Q: What does r2SCAN ΔSCF on r2SCAN+rVV10 geometries give for a Br atom (in Br2Si; bonded to Si, and to Ir of the surface) of reacted SiBr4 (split into Br2Si (on Ir and O) and 2 × Br (on Ir)) on (2×2) phase of fcc-site O on Ir(111) at 1/4 ML coverage (0.98 nm⁻² coverage) (remark: not checked against measurements; other products may be lower)?
A: The Br 3d5/2 binding energy shift relative to Br bonded to Si in gas-phase SiBr$_{4}$ (work function of the adsorbate-free surface added) is -1.94 eV, the Br 3d5/2 BE shift, initial-state part (adsorbate-free surface WF added, reference: Br bonded to Si in gas-phase SiBr$_{4}$) is 0.76 eV and the Br 3d5/2 BE shift due to final-state effects, referenced to Br bound to Si in SiBr$_{4}$ vapor (WF of the adsorbate-free surface added to the BE) is -2.70 eV.